Simulation summary

MgTiIrGa in F-43m by r²SCAN → electron DOS mass m_de 9.2 m_0, effective conduction band density of states (300 K) 7e+20 cm⁻³, energy separation between the two lowest conduction bands 0.02 eV, effective hole mass 0.89 m_0, density of states effective mass of holes 3.6 m_0, VB effective density of states at 300 K 1.7e+20 cm⁻³
Cm(CN2)F in Cmcm by r²SCAN → electron DOS mass m_de 1.4 m_0, effective conduction band density of states (300 K) 4.2e+19 cm⁻³, separation between the lowest conduction band and the next one of the same spin 0.31 eV, effective hole mass 1.2 m_0, density of states effective mass of holes 1.3 m_0, VB effective density of states at 300 K 3.9e+19 cm⁻³
Ga2PaBr6 in R-3, rhombohedral by r2SCAN+rVV10 → electron DOS mass m_de 8.2 m_0, effective conduction band density of states (300 K) 5.9e+20 cm⁻³, separation between the lowest conduction band and the next one of the same spin 0.00 eV, energy separation to the opposite-spin conduction band minimum 0.44 eV, density of states effective mass of holes 12 m_0, VB effective density of states at 300 K 1.1e+21 cm⁻³
CsMn2SnBr8 in P-3 by r2SCAN+U+rVV10 → electron DOS mass m_de 0.23 m_0, effective conduction band density of states (300 K) 2.8e+18 cm⁻³, separation between the lowest conduction band and the next one of the same spin 3.42 eV, energy separation to the opposite-spin conduction band minimum 2.92 eV, effective hole mass 6.3 m_0, density of states effective mass of holes 8.3 m_0
CsCuAlF6 in Imma, orthorhombic by r²SCAN → electron DOS mass m_de 16 m_0, effective conduction band density of states (300 K) 1.6e+21 cm⁻³, separation between the lowest conduction band and the next one of the same spin 3.72 eV, density of states effective mass of holes 29 m_0, VB effective density of states at 300 K 3.9e+21 cm⁻³, VB1–VB2 splitting in the spin channel of the VBM 0.71 eV
Na2Cm2Ti3O10 in I4/mmm, tetragonal by r²SCAN → electron DOS mass m_de 1.2 m_0, effective conduction band density of states (300 K) 3.3e+19 cm⁻³, separation between the lowest conduction band and the next one of the same spin 0.12 eV, effective hole mass 4.8 m_0, density of states effective mass of holes 7.1 m_0, VB effective density of states at 300 K 4.7e+20 cm⁻³
NaTaO2 in P6_3/mmc, hexagonal by r²SCAN → electron DOS mass m_de 4.2 m_0, effective conduction band density of states (300 K) 2.1e+20 cm⁻³, energy separation between the two lowest conduction bands 0.20 eV, effective hole mass 0.71 m_0, density of states effective mass of holes 0.71 m_0, VB effective density of states at 300 K 1.5e+19 cm⁻³
ZrHI3 in Ima2, orthorhombic by r2SCAN+rVV10 → electron DOS mass m_de 2.8 m_0, effective conduction band density of states (300 K) 1.2e+20 cm⁻³, energy separation between the two lowest conduction bands 0.06 eV, effective hole mass 2.4 m_0, density of states effective mass of holes 3.6 m_0, VB effective density of states at 300 K 1.7e+20 cm⁻³
AgInCr2O8·2H2O in P-1, triclinic by r²SCAN → electron DOS mass m_de 3.9 m_0, effective conduction band density of states (300 K) 1.9e+20 cm⁻³, energy separation between the two lowest conduction bands 0.20 eV, effective hole mass 16 m_0, density of states effective mass of holes 14 m_0, VB effective density of states at 300 K 1.3e+21 cm⁻³
NaSrBi in P-62m, hexagonal by r2SCAN+rVV10 → electron DOS mass m_de 0.090 m_0, effective conduction band density of states (300 K) 6.8e+17 cm⁻³, energy separation between the two lowest conduction bands 0.54 eV, effective hole mass 0.42 m_0, density of states effective mass of holes 0.62 m_0, VB effective density of states at 300 K 1.2e+19 cm⁻³
AcBeH5 in R-3c, rhombohedral by r²SCAN → electron DOS mass m_de 3.9 m_0, effective conduction band density of states (300 K) 2e+20 cm⁻³, energy separation between the two lowest conduction bands 0.00 eV, effective hole mass 0.68 m_0, density of states effective mass of holes 1.5 m_0, VB effective density of states at 300 K 4.7e+19 cm⁻³
PrTaO4 in P21/c by r²SCAN → electron DOS mass m_de 3.1 m_0, effective conduction band density of states (300 K) 1.4e+20 cm⁻³, energy separation between the two lowest conduction bands 0.00 eV, effective hole mass 4.2 m_0, density of states effective mass of holes 6.4 m_0, VB effective density of states at 300 K 4.1e+20 cm⁻³
C8H7F3O in P2_12_12_1, orthorhombic by r2SCAN+rVV10 → electron DOS mass m_de 3.0 m_0, effective conduction band density of states (300 K) 1.3e+20 cm⁻³, energy separation between the two lowest conduction bands 0.00 eV, effective hole mass 3.1 m_0, density of states effective mass of holes 10 m_0, VB effective density of states at 300 K 8.3e+20 cm⁻³
C12H15N3S2 in Cc, monoclinic by r2SCAN+rVV10 → electron DOS mass m_de 12 m_0, effective conduction band density of states (300 K) 1.1e+21 cm⁻³, energy separation between the two lowest conduction bands 0.00 eV, effective hole mass 36 m_0, density of states effective mass of holes 21 m_0, VB effective density of states at 300 K 2.4e+21 cm⁻³
Ca2LaNbO6 in Pc, monoclinic by r²SCAN → electron DOS mass m_de 1.8 m_0, effective conduction band density of states (300 K) 5.8e+19 cm⁻³, energy separation between the two lowest conduction bands 0.11 eV, effective hole mass 4.7 m_0, density of states effective mass of holes 5.7 m_0, VB effective density of states at 300 K 3.4e+20 cm⁻³
C10H14O3S2 in P2_1, monoclinic by r2SCAN+rVV10 → electron DOS mass m_de 7.7 m_0, effective conduction band density of states (300 K) 5.4e+20 cm⁻³, energy separation between the two lowest conduction bands 0.00 eV, effective hole mass 3.8 m_0, density of states effective mass of holes 4.0 m_0, VB effective density of states at 300 K 2e+20 cm⁻³
Bi2MgSnO6 in P2_1/c, monoclinic by r²SCAN → electron DOS mass m_de 1.4 m_0, effective conduction band density of states (300 K) 4.1e+19 cm⁻³, energy separation between the two lowest conduction bands 0.15 eV, effective hole mass 2.0 m_0, density of states effective mass of holes 5.2 m_0, VB effective density of states at 300 K 3e+20 cm⁻³
Y2CuInS4 in Cmcm, orthorhombic by r²SCAN → electron DOS mass m_de 0.91 m_0, effective conduction band density of states (300 K) 2.2e+19 cm⁻³, energy separation between the two lowest conduction bands 0.00 eV, effective hole mass 0.69 m_0, density of states effective mass of holes 0.73 m_0, VB effective density of states at 300 K 1.6e+19 cm⁻³
Sr3CaCu4O8 in Pmmm, orthorhombic by r²SCAN → electron DOS mass m_de 1.7 m_0, effective conduction band density of states (300 K) 5.7e+19 cm⁻³, separation between the lowest conduction band and the next one of the same spin 0.60 eV, effective hole mass 0.48 m_0, density of states effective mass of holes 3.8 m_0, VB effective density of states at 300 K 1.9e+20 cm⁻³
Na2H2S in I4/mmm, tetragonal by r²SCAN → electron DOS mass m_de 1.3 m_0, effective conduction band density of states (300 K) 3.5e+19 cm⁻³, energy separation between the two lowest conduction bands 1.55 eV, effective hole mass 2.1 m_0, density of states effective mass of holes 13 m_0, VB effective density of states at 300 K 1.1e+21 cm⁻³
MnPt3O6 in Cmmm by r2SCAN+U → electron DOS mass m_de 4.4 m_0, effective conduction band density of states (300 K) 2.3e+20 cm⁻³, separation between the lowest conduction band and the next one of the same spin 0.04 eV, effective hole mass 0.83 m_0, density of states effective mass of holes 5.1 m_0, VB effective density of states at 300 K 2.9e+20 cm⁻³
Sr3GeO5 in I4/mcm by r²SCAN → electron DOS mass m_de 0.41 m_0, effective conduction band density of states (300 K) 6.7e+18 cm⁻³, energy separation between the two lowest conduction bands 1.57 eV, effective hole mass 2.0 m_0, density of states effective mass of holes 10 m_0, VB effective density of states at 300 K 8.2e+20 cm⁻³
YAcUO6 in P-31c by r²SCAN → electron DOS mass m_de 50 m_0, effective conduction band density of states (300 K) 8.8e+21 cm⁻³, energy separation between the two lowest conduction bands 0.00 eV, effective hole mass 3.7 m_0, density of states effective mass of holes 4.6 m_0, VB effective density of states at 300 K 2.4e+20 cm⁻³
palladium diarsenide in C2/c, monoclinic by r²SCAN → electron DOS mass m_de 0.79 m_0, effective conduction band density of states (300 K) 1.8e+19 cm⁻³, energy separation between the two lowest conduction bands 0.25 eV, effective hole mass 0.39 m_0, density of states effective mass of holes 1.1 m_0, VB effective density of states at 300 K 3.1e+19 cm⁻³
C3H10N2O3 in P21/c by r2SCAN+rVV10 → electron DOS mass m_de 1.4 m_0, effective conduction band density of states (300 K) 4e+19 cm⁻³, energy separation between the two lowest conduction bands 0.61 eV, effective hole mass 9.1 m_0, density of states effective mass of holes 14 m_0, VB effective density of states at 300 K 1.3e+21 cm⁻³
Li6MnFe2O6 in C2/m, monoclinic by r2SCAN+U → electron DOS mass m_de 6.5 m_0, effective conduction band density of states (300 K) 4.2e+20 cm⁻³, separation between the lowest conduction band and the next one of the same spin 0.00 eV, energy separation to the opposite-spin conduction band minimum 0.16 eV, effective hole mass 9.2 m_0, density of states effective mass of holes 14 m_0
Na2BeSnF6 in P1, triclinic by r²SCAN → electron DOS mass m_de 1.2 m_0, effective conduction band density of states (300 K) 3.5e+19 cm⁻³, energy separation between the two lowest conduction bands 0.83 eV, effective hole mass 2.6 m_0, density of states effective mass of holes 4.0 m_0, VB effective density of states at 300 K 2e+20 cm⁻³
Sr2ErCu2GaO7 in Ima2, orthorhombic by r²SCAN → electron DOS mass m_de 2.1 m_0, effective conduction band density of states (300 K) 7.7e+19 cm⁻³, separation between the lowest conduction band and the next one of the same spin 0.00 eV, effective hole mass 0.59 m_0, density of states effective mass of holes 2.3 m_0, VB effective density of states at 300 K 8.9e+19 cm⁻³
barium thiosilicate in P2_1/m, monoclinic by r2SCAN+rVV10 → electron DOS mass m_de 1.5 m_0, effective conduction band density of states (300 K) 4.8e+19 cm⁻³, energy separation between the two lowest conduction bands 0.11 eV, effective hole mass 0.92 m_0, density of states effective mass of holes 3.0 m_0, VB effective density of states at 300 K 1.3e+20 cm⁻³
PbAc2S4 in I-42d by r2SCAN+rVV10 → electron DOS mass m_de 0.76 m_0, effective conduction band density of states (300 K) 1.7e+19 cm⁻³, energy separation between the two lowest conduction bands 0.70 eV, effective hole mass 1.5 m_0, density of states effective mass of holes 4.8 m_0, VB effective density of states at 300 K 2.6e+20 cm⁻³
CsLiS in P4/nmm by r2SCAN+rVV10 → electron DOS mass m_de 1.5 m_0, effective conduction band density of states (300 K) 4.6e+19 cm⁻³, energy separation between the two lowest conduction bands 0.85 eV, effective hole mass 1.8 m_0, density of states effective mass of holes 4.0 m_0, VB effective density of states at 300 K 2e+20 cm⁻³
KTmSiS4 in P2_1, monoclinic by r²SCAN → electron DOS mass m_de 2.3 m_0, effective conduction band density of states (300 K) 8.6e+19 cm⁻³, energy separation between the two lowest conduction bands 0.37 eV, effective hole mass 2.1 m_0, density of states effective mass of holes 3.6 m_0, VB effective density of states at 300 K 1.7e+20 cm⁻³